Relaxed structures from a DFT study of the reaction InMe2* → InMe* + Me* (further dissociation; following InMe3 → InMe2* + Me*; the grafted In is bonded to two Ge of the surface) on bare Ge(100), with buckled dimers (p(2×2))

They can include metastable forms and reference structures, such as a clean host or a free molecule. Learned potentials proposed many of the starting structures, and made any amorphous part.

A slab (C3Ge56H25In), relaxed in r2SCAN+rVV10 with the first 32 atoms held:
85
Lattice="11.3135 0 0 0 11.3135 0 0 0 27.5" pbc="T T F"
H 3.683 0.842 6.007
H 9.322 0.855 6
H 4.815 1.974 6.007
H 10.459 1.992 6
H 0.855 3.665 6
H 6.498 3.683 6.007
H 1.992 4.802 6
H 7.63 4.815 6.007
H 3.665 6.511 6
H 9.34 6.498 6.007
H 4.802 7.648 6
H 10.472 7.63 6.007
H 0.842 9.34 6.007
H 6.511 9.322 6
H 1.974 10.472 6.007
H 7.648 10.459 6
Ge 2.828 0 6.938
Ge 8.485 0 6.938
Ge 0 2.828 6.938
Ge 5.657 2.828 6.938
Ge 2.828 5.657 6.938
Ge 8.485 5.657 6.938
Ge 0 8.485 6.938
Ge 5.657 8.485 6.938
Ge 1.414 1.414 8.352
Ge 7.071 1.414 8.352
Ge 4.243 4.243 8.352
Ge 9.899 4.243 8.352
Ge 1.414 7.071 8.352
Ge 7.071 7.071 8.352
Ge 4.243 9.899 8.352
Ge 9.899 9.899 8.352
Ge 5.662 0.005 9.761
Ge 11.305 0.008 9.76
Ge 8.52 2.778 9.754
Ge 2.794 2.868 9.763
Ge 0.035 5.64 9.755
Ge 5.636 5.672 9.758
Ge 2.851 8.449 9.766
Ge 8.452 8.519 9.754
Ge 4.231 1.451 11.107
Ge 7.074 4.21 11.061
Ge 9.914 7.095 11.057
Ge 1.414 9.884 11.107
Ge 7.051 9.92 11.237
Ge 9.92 1.392 11.259
Ge 1.421 4.262 11.276
Ge 4.232 7.048 11.259
Ge 8.556 5.592 12.356
Ge 5.623 2.888 12.496
Ge 11.301 8.481 12.493
Ge 2.84 11.308 12.479
Ge 0.014 2.812 12.709
Ge 5.655 8.488 12.669
Ge 8.474 11.307 12.714
Ge 2.825 5.669 12.774
Ge 7.202 6.957 13.805
Ge 7.025 1.522 14.023
Ge 9.843 4.314 13.984
Ge 1.57 1.436 14.069
Ge 4.258 4.139 14.132
Ge 1.364 7.215 14.055
Ge 4.098 9.844 14.07
Ge 9.871 9.779 14.105
Ge 4.898 0.696 14.872
Ge 0.729 10.602 14.877
Ge 7.96 3.423 15.279
Ge 6.205 5.219 15.28
Ge 10.816 6.159 15.257
Ge 8.944 7.835 15.369
Ge 2.381 8.884 15.645
Ge 3.254 2.411 15.683
In 6.785 7.278 16.887
H 0.733 4.792 17.015
H 9.312 2.197 17.062
C 8.446 2.858 17.103
C 0.026 5.621 17.079
H 5.759 9.753 17.181
H 7.607 2.328 17.555
H 0.504 6.461 17.582
H 8.686 3.731 17.709
H 10.467 5.307 17.652
C 5.646 8.875 17.819
H 4.594 8.614 17.904
H 6.065 9.091 18.803

A slab (C3Ge56H25In), relaxed in r2SCAN+rVV10 with the first 32 atoms held:
85
Lattice="11.3135 0 0 0 11.3135 0 0 0 27.5" pbc="T T F"
H 3.683 0.842 6.007
H 9.322 0.855 6
H 4.815 1.974 6.007
H 10.459 1.992 6
H 0.855 3.665 6
H 6.498 3.683 6.007
H 1.992 4.802 6
H 7.63 4.815 6.007
H 3.665 6.511 6
H 9.34 6.498 6.007
H 4.802 7.648 6
H 10.472 7.63 6.007
H 0.842 9.34 6.007
H 6.511 9.322 6
H 1.974 10.472 6.007
H 7.648 10.459 6
Ge 2.828 0 6.938
Ge 8.485 0 6.938
Ge 0 2.828 6.938
Ge 5.657 2.828 6.938
Ge 2.828 5.657 6.938
Ge 8.485 5.657 6.938
Ge 0 8.485 6.938
Ge 5.657 8.485 6.938
Ge 1.414 1.414 8.352
Ge 7.071 1.414 8.352
Ge 4.243 4.243 8.352
Ge 9.899 4.243 8.352
Ge 1.414 7.071 8.352
Ge 7.071 7.071 8.352
Ge 4.243 9.899 8.352
Ge 9.899 9.899 8.352
Ge 5.661 0.005 9.762
Ge 11.306 0.009 9.762
Ge 8.52 2.778 9.752
Ge 2.792 2.868 9.763
Ge 0.036 5.641 9.755
Ge 5.635 5.672 9.758
Ge 2.85 8.449 9.765
Ge 8.451 8.519 9.754
Ge 4.232 1.453 11.108
Ge 7.077 4.212 11.058
Ge 9.914 7.094 11.057
Ge 1.414 9.883 11.108
Ge 7.05 9.92 11.238
Ge 9.919 1.393 11.26
Ge 1.422 4.263 11.278
Ge 4.228 7.047 11.26
Ge 8.556 5.593 12.356
Ge 5.621 2.896 12.492
Ge 11.3 8.481 12.495
Ge 2.838 11.311 12.481
Ge 0.013 2.815 12.712
Ge 5.652 8.486 12.668
Ge 8.472 11.309 12.714
Ge 2.823 5.669 12.78
Ge 7.192 6.95 13.801
Ge 7.018 1.525 14.015
Ge 9.839 4.313 13.989
Ge 1.571 1.439 14.073
Ge 4.263 4.142 14.14
Ge 1.356 7.212 14.061
Ge 4.095 9.838 14.073
Ge 9.869 9.782 14.105
Ge 4.897 0.69 14.87
Ge 0.729 10.603 14.88
Ge 7.953 3.421 15.277
Ge 6.21 5.226 15.291
Ge 10.799 6.165 15.262
Ge 8.924 7.839 15.356
Ge 2.378 8.879 15.649
Ge 3.256 2.41 15.685
In 6.824 7.251 16.942
H 9.225 2.097 17.05
C 8.431 2.842 17.099
H 0.685 4.823 17.072
C 11.297 5.657 17.101
H 4.865 9.07 17.44
H 7.555 2.407 17.58
H 0.458 6.508 17.59
H 8.773 3.695 17.683
H 10.412 5.367 17.666
C 5.674 8.703 18.074
H 6.321 9.528 18.371
H 5.243 8.23 18.955

A slab (C3Ge56H25In), relaxed in r2SCAN+rVV10 with the first 32 atoms held:
85
Lattice="11.3135 0 0 0 11.3135 0 0 0 27.5" pbc="T T F"
H 3.683 0.842 6.007
H 9.322 0.855 6
H 4.815 1.974 6.007
H 10.459 1.992 6
H 0.855 3.665 6
H 6.498 3.683 6.007
H 1.992 4.802 6
H 7.63 4.815 6.007
H 3.665 6.511 6
H 9.34 6.498 6.007
H 4.802 7.648 6
H 10.472 7.63 6.007
H 0.842 9.34 6.007
H 6.511 9.322 6
H 1.974 10.472 6.007
H 7.648 10.459 6
Ge 2.828 0 6.938
Ge 8.485 0 6.938
Ge 0 2.828 6.938
Ge 5.657 2.828 6.938
Ge 2.828 5.657 6.938
Ge 8.485 5.657 6.938
Ge 0 8.485 6.938
Ge 5.657 8.485 6.938
Ge 1.414 1.414 8.352
Ge 7.071 1.414 8.352
Ge 4.243 4.243 8.352
Ge 9.899 4.243 8.352
Ge 1.414 7.071 8.352
Ge 7.071 7.071 8.352
Ge 4.243 9.899 8.352
Ge 9.899 9.899 8.352
Ge 0.043 5.636 9.748
Ge 5.658 0.007 9.767
Ge 8.518 2.782 9.753
Ge 2.804 2.862 9.761
Ge 5.634 5.679 9.754
Ge 2.848 8.448 9.769
Ge 8.442 8.534 9.753
Ge 11.299 11.311 9.77
Ge 9.905 7.085 11.03
Ge 4.22 1.44 11.119
Ge 7.039 4.189 11.053
Ge 1.419 9.878 11.128
Ge 9.914 1.392 11.258
Ge 1.436 4.266 11.264
Ge 4.244 7.064 11.26
Ge 7.051 9.931 11.252
Ge 8.507 5.621 12.312
Ge 5.627 2.866 12.507
Ge 11.243 8.472 12.513
Ge 2.841 11.288 12.501
Ge 8.45 0.039 12.733
Ge 0.056 2.792 12.684
Ge 5.622 8.53 12.69
Ge 2.873 5.639 12.764
Ge 7.173 6.983 13.791
Ge 9.827 4.274 13.909
Ge 6.952 1.514 14.037
Ge 1.631 1.483 14.092
Ge 1.504 7.261 14.075
Ge 9.884 9.844 14.11
Ge 4.155 9.98 14.086
Ge 4.258 4.094 14.151
Ge 10.708 6.337 14.83
Ge 0.765 10.656 14.874
Ge 7.967 3.406 15.24
Ge 6.234 5.217 15.231
Ge 5.079 0.59 15.334
Ge 8.858 7.926 15.366
Ge 2.45 8.961 15.644
Ge 3.289 2.405 15.758
H 6.609 10.597 16.926
H 9.261 2.129 17.035
C 8.566 2.969 17.068
In 6.918 6.975 17.099
C 5.752 11.254 17.079
H 9.069 3.831 17.508
H 4.962 10.704 17.591
H 6.054 0.783 17.701
H 7.707 2.701 17.682
H 5.065 8.285 18.593
C 6.11 8.053 18.798
H 6.67 8.969 18.973
H 6.168 7.404 19.672

A slab (C3Ge56H25In), relaxed in r2SCAN+rVV10 with the first 32 atoms held:
85
Lattice="11.3135 0 0 0 11.3135 0 0 0 27.5" pbc="T T F"
H 3.683 0.842 6.007
H 9.322 0.855 6
H 4.815 1.974 6.007
H 10.459 1.992 6
H 0.855 3.665 6
H 6.498 3.683 6.007
H 1.992 4.802 6
H 7.63 4.815 6.007
H 3.665 6.511 6
H 9.34 6.498 6.007
H 4.802 7.648 6
H 10.472 7.63 6.007
H 0.842 9.34 6.007
H 6.511 9.322 6
H 1.974 10.472 6.007
H 7.648 10.459 6
Ge 2.828 0 6.938
Ge 8.485 0 6.938
Ge 0 2.828 6.938
Ge 5.657 2.828 6.938
Ge 2.828 5.657 6.938
Ge 8.485 5.657 6.938
Ge 0 8.485 6.938
Ge 5.657 8.485 6.938
Ge 1.414 1.414 8.352
Ge 7.071 1.414 8.352
Ge 4.243 4.243 8.352
Ge 9.899 4.243 8.352
Ge 1.414 7.071 8.352
Ge 7.071 7.071 8.352
Ge 4.243 9.899 8.352
Ge 9.899 9.899 8.352
Ge 5.662 0.005 9.762
Ge 11.305 0.009 9.761
Ge 8.521 2.778 9.753
Ge 2.792 2.868 9.763
Ge 0.035 5.641 9.755
Ge 5.635 5.673 9.758
Ge 2.85 8.45 9.765
Ge 8.451 8.519 9.755
Ge 4.231 1.452 11.106
Ge 7.077 4.211 11.058
Ge 9.914 7.094 11.058
Ge 1.413 9.883 11.107
Ge 7.051 9.921 11.238
Ge 9.919 1.393 11.261
Ge 1.421 4.263 11.278
Ge 4.229 7.048 11.259
Ge 8.557 5.59 12.357
Ge 5.62 2.894 12.491
Ge 11.301 8.482 12.495
Ge 2.837 11.31 12.478
Ge 0.014 2.814 12.713
Ge 5.652 8.488 12.668
Ge 8.473 11.31 12.714
Ge 2.823 5.67 12.778
Ge 7.193 6.95 13.8
Ge 7.021 1.527 14.016
Ge 9.843 4.315 13.992
Ge 1.57 1.435 14.071
Ge 4.261 4.142 14.134
Ge 1.362 7.217 14.062
Ge 4.094 9.844 14.071
Ge 9.87 9.783 14.105
Ge 4.896 0.699 14.864
Ge 0.731 10.6 14.883
Ge 7.954 3.423 15.278
Ge 6.206 5.223 15.288
Ge 10.807 6.167 15.264
Ge 8.93 7.838 15.354
Ge 3.254 2.413 15.681
Ge 2.386 8.881 15.652
In 6.799 7.277 16.905
H 9.22 2.095 17.054
C 8.426 2.842 17.101
H 0.713 4.834 17.064
C 11.312 5.657 17.099
H 5.508 9.631 17.249
H 7.548 2.408 17.579
H 0.46 6.512 17.594
H 8.768 3.694 17.687
H 10.432 5.349 17.664
C 5.613 8.782 17.927
H 4.628 8.396 18.181
H 6.141 9.102 18.826
